Simulation summary

When a substitutional Zn atom in the topmost atomic layer of the stepped Ir(211) surface is calculated with rev-vdW-DF2, the perpendicular height of zinc measured from the outermost atoms of the clean surface is 0.12 Å, the shift of Zn from its lattice site is 0.12 Å, the shortest d(Zn–Ir) is 2.71 Å, the AIM atomic charge q_Zn is 0.42 e and the greatest distance moved by a host atom is 0.06 Å. When Zn-doped stepped Rh(211) (one dopant atom on the Rh site 2.2 Å below the surface) is calculated with rev-vdW-DF2, the perpendicular height of zinc measured from the outermost atoms of the clean surface is -2.26 Å, the shift of Zn from its lattice site is 0.03 Å, the shortest d(Zn–Rh) is 2.61 Å, the AIM atomic charge q_Zn is 0.48 e and the greatest distance moved by a host atom is 0.03 Å. We ran rev-vdW-DF2 on Zn in place of one W atom in the top plane of the W(110) surface and found that its perpendicular height of zinc measured from the outermost atoms of the clean surface is 0.30 Å, its shift of Zn from its lattice site is 0.30 Å, its shortest d(Zn–W) is 2.81 Å, its AIM atomic charge q_Zn is -0.09 e and its greatest distance moved by a host atom is 0.06 Å. When substitutional Zn at a site 2.2 Å below the Nb(110) surface is calculated with rev-vdW-DF2, the perpendicular height of zinc measured from the outermost atoms of the clean surface is -2.30 Å, the shift of Zn from its lattice site is 0.06 Å, the shortest d(Zn–Nb) is 2.82 Å, the AIM atomic charge q_Zn is -0.51 e and the greatest distance moved by a host atom is 0.09 Å. We ran rev-vdW-DF2 on one zinc atom incorporated on the molybdenum sublattice of Mo3Si at 2.4 Å below the silicon-terminated (110) face and found that its perpendicular height of zinc measured from the outermost atoms of the clean surface is -2.42 Å, its shift of Zn from its lattice site is 0.08 Å, its shortest d(Zn–Si) is 2.45 Å, its shortest d(Zn–Mo) is 2.54 Å, its AIM atomic charge q_Zn is 0.05 e and its greatest distance moved by a host atom is 0.16 Å. We ran rev-vdW-DF2 on substitutional Zn on one Si site 0.6 Å below the Si-terminated C54-TiSi2(111) surface (lattice constants ordered a < b < c) (remark: the clean surface is partly reconstructed) and found that its perpendicular height of zinc measured from the outermost atoms of the clean surface is -0.38 Å, its shift of Zn from its lattice site is 0.24 Å, its shortest d(Zn–Si) is 2.46 Å, its shortest d(Zn–Ti) is 2.59 Å, its AIM atomic charge q_Zn is -0.29 e and its greatest distance moved by a host atom is 0.14 Å. We ran rev-vdW-DF2 on one zinc atom incorporated on the ruthenium sublattice of RuAl at 4.3 Å below the aluminum-terminated (100) face and found that its perpendicular height of zinc measured from the outermost atoms of the clean surface is -4.29 Å, its shift of Zn from its lattice site is 0.01 Å, its shortest d(Zn–Al) is 2.69 Å, its shortest d(Zn–Ru) is 2.92 Å, its AIM atomic charge q_Zn is -0.38 e and its greatest distance moved by a host atom is 0.11 Å. We ran rev-vdW-DF2 on Zn-doped stepped Mo(321) (one dopant atom on the Mo site 0.7 Å below the surface) and found that its perpendicular height of zinc measured from the outermost atoms of the clean surface is -0.50 Å, its shift of Zn from its lattice site is 0.26 Å, its shortest d(Zn–Mo) is 2.74 Å, its AIM atomic charge q_Zn is -0.14 e and its greatest distance moved by a host atom is 0.09 Å. When substitutional Zn at a site 4.5 Å below the Pd(111) surface is calculated with rev-vdW-DF2, the perpendicular height of zinc measured from the outermost atoms of the clean surface is -4.51 Å, the shift of Zn from its lattice site is 0.01 Å, the shortest d(Zn–Pd) is 2.73 Å, the AIM atomic charge q_Zn is 0.55 e and the greatest distance moved by a host atom is 0.03 Å. We ran rev-vdW-DF2 on one zinc atom incorporated on the tantalum sublattice of Al3Ta at 4.0 Å below the aluminum-terminated (110) face and found that its perpendicular height of zinc measured from the outermost atoms of the clean surface is -3.27 Å, its shift of Zn from its lattice site is 0.70 Å, its shortest d(Zn–Al) is 2.67 Å, its AIM atomic charge q_Zn is -0.68 e and its greatest distance moved by a host atom is 0.47 Å. We ran rev-vdW-DF2 on one zinc atom incorporated on the nickel sublattice of NiSi2 at 3.8 Å below the silicon-terminated (111) face and found that its perpendicular height of zinc measured from the outermost atoms of the clean surface is -3.72 Å, its shift of Zn from its lattice site is 0.09 Å, its shortest d(Zn–Si) is 2.46 Å, its AIM atomic charge q_Zn is -0.24 e and its greatest distance moved by a host atom is 0.21 Å. We ran rev-vdW-DF2 on the RhAl(110) slab with one Zn atom substituted at the Rh site 0.2 Å below its Al/Rh-terminated surface and found that its perpendicular height of zinc measured from the outermost atoms of the clean surface is 0.27 Å, its shift of Zn from its lattice site is 0.46 Å, its shortest d(Zn–Al) is 2.69 Å, its shortest d(Zn–Rh) is 2.88 Å, its AIM atomic charge q_Zn is -0.24 e and its greatest distance moved by a host atom is 0.15 Å. We ran rev-vdW-DF2 on Zn in place of one Cu atom in the top plane of the Cu(111) surface and found that its perpendicular height of zinc measured from the outermost atoms of the clean surface is 0.17 Å, its shift of Zn from its lattice site is 0.17 Å, its shortest d(Zn–Cu) is 2.56 Å, its AIM atomic charge q_Zn is 0.18 e and its greatest distance moved by a host atom is 0.01 Å. We ran rev-vdW-DF2 on Zn-doped stepped Ru(10-15) (one dopant atom on the Ru site 2.3 Å below the surface) and found that its perpendicular height of zinc measured from the outermost atoms of the clean surface is -2.37 Å, its shift of Zn from its lattice site is 0.09 Å, its shortest d(Zn–Ru) is 2.59 Å, its AIM atomic charge q_Zn is 0.33 e and its greatest distance moved by a host atom is 0.08 Å. When Zn in place of one Si atom in the top plane of the Ni/Si-terminated NiSi(111) surface (axes b < a < c) is calculated with rev-vdW-DF2, the perpendicular height of zinc measured from the outermost atoms of the clean surface is 0.06 Å, the shift of Zn from its lattice site is 0.12 Å, the shortest d(Zn–Ni) is 2.41 Å, the shortest d(Zn–Si) is 2.58 Å, the AIM atomic charge q_Zn is 0.28 e and the greatest distance moved by a host atom is 0.13 Å. We ran rev-vdW-DF2 on substitutional Zn on one Si site 1.9 Å below the Si-terminated NbSi2(10-12) surface and found that its perpendicular height of zinc measured from the outermost atoms of the clean surface is -2.00 Å, its shift of Zn from its lattice site is 0.13 Å, its shortest d(Zn–Si) is 2.52 Å, its shortest d(Zn–Nb) is 2.64 Å, its AIM atomic charge q_Zn is -0.18 e and its greatest distance moved by a host atom is 0.11 Å.